First-principles data

ordered Ba0.5Sr0.5LaI5 (C2)
functional: B3LYP
remark: doubtful: it includes the strain energy of another functional's geometry
energy relative to the composition-weighted average of BaLaI5 and SrLaI5 in their C2/c forms: 1.254 meV atom⁻¹